First-principles data

Crystal & Case & Theory & Remark & Result \\
\hline
single Au atom on freestanding 1H-WSe$_2$ monolayer with an Se divacancy formed by removing the top and bottom Se atoms of one column & - & RPBE on r2SCAN+rVV10 geometries & not checked against measurements & barrier to pass through the sheet from where it lands 2.55 eV \\
reaction Ru(acac)2(CO)2(g) + 25 O3(g) → Ru(s) + 12 CO2(g) + 25 O2(g) + 7 H2O(g) & acac: acetylacetonate & r2SCAN+rVV10//rev-vdW-DF2 & this method missed its lab check, putting depositions too far uphill & electronic reaction energy -95.53 eV; reaction free energy with each gas at 1 bar (200 °C) -107.49 eV; reaction free energy with each gas at 1 bar (300 °C) -110.04 eV; reaction free energy with each gas at 1 bar (400 °C) -112.54 eV \\
a free-standing (100) film of 6 cation layers cut from non-polar orthorhombic (Pbcn) ZrO2 & indexed on a 5.0 × 5.6 × 5.2 Å cell, at +3% biaxial strain, bare & one-shot HSE06 on r2SCAN+rVV10 orbitals and geometries & not checked against measurements; the Pbcn crystal isn't quite a minimum & surface energy (mean of both faces, relative to the equally strained crystal) 1.6 J/m²; energy relative to the bulk monoclinic (P21/c) phase without strain 636.7 meV per cation \\
a-InGaZnO$_4$ model prepared by cooling at 3 K/ps & Ga atom (bonded to 4 O; 2.98 Å from the defect) at an O vacancy holding one H (charge -1; as H on metal; the missing O was bonded to 2 In, 1 Ga and 1 Zn; nearest metals In at 1.3 Å, In at 2.1 Å, Ga at 2.3 Å, Zn at 2.7 Å and Ga at 3.4 Å) & r2SCAN & not checked against measurements; a learned potential made the glass; metals trap two of the electrons, and in HSE06 such forms are almost never as stable as charge +1; without the cell's charged background, about 0.2 eV higher per unit of positive charge; with the core hole its sign may differ & initial-state Ga 1s binding-energy shift (relative to its element's mean in the defect-free film) -0.11 eV; initial-state Ga 1s binding-energy shift (relative to the same atom without the defect) -0.20 eV \\
the aqueous reaction HCl + GeCl2(OH)(OGeH3) → GeH3(OH) + GeCl3(OH) & undissociated molecules at 1 mol/L in pure water, no explicit solvent & DLPNO-CCSD(T)/CBS//B3LYP-D4 plus ωB97M-V/SMD solvation & checked against only a few measurements & Gibbs energy of reaction at 25 °C -17.0 kJ/mol \\
hydroxylated m-HfO$_2$(001) (7.6 bridging OH nm⁻²) after exchange of 1.9 OH nm⁻² for F & reaction OH(surface) + 1/2 F2(g) → F(surface) + 1/2 O2(g) + 1/2 H2(g), surface unit cell of 1.05 nm² & RPBE//r2SCAN+rVV10 & not checked against measurements & mean reaction energy (from zero up to this coverage) -0.90 eV \\
amorphous In-Ga-Zn oxide (In:Ga:Zn = 1:2:1) & O atom (bonded to 1 In, 1 Ga and 1 Zn; 3.70 Å from the defect) at interstitial H (charge -1; as a hydroxyl; nearest metals Ga at 2.5 Å, Ga at 2.6 Å, Ga at 2.6 Å, In at 2.7 Å and Ga at 3.4 Å) & LAK on r2SCAN geometries & such values missed their lab check; a learned potential made the glass; metals trap two of the electrons, and in HSE06 such forms are almost never as stable as charge +1; includes a lasting rearrangement of the glass & quadrupole coupling C_Q of ¹⁷O 6.06 MHz \\
wurtzite ZnO & As on the Zn site ($\mathrm{As_{Zn}}$), charge +3, atom: O with 1 As at 1.72 Å and 3 Zn at 2.21 to 2.24 Å, 1.7 Å from the defect & HSE06 ΔSCF on r2SCAN geometries & such values missed their lab check & core-level O 1s binding-energy shift (relative to the perfect crystal) 3.28 eV \\